First-principles data

HISS gives an O vacancy whose neighbors include 2 N in place of 2 O, near the interface of a-HfO2 on a-In3GaZn2O8 (0.5 Å into the amorphous In3GaZn2O8 from interface 1) (remark: one site in one model; the glass itself may hold the carrier; the same calculation in HSE06 missed its lab check) a thermodynamic charge-state transition energy (0/-2) measured from the valence band top of amorphous In3GaZn2O8 of 2.88 eV.